At the PBEsol level, bismuth replacing hafnium (Bi_{Hf}) in orthorhombic HfZr3CN3 (space group Amm2, #38) (1 in 4) shows an electronic DOS in a window of about ±0.4 eV centered on the Fermi energy of 0.279 states/eV per atom.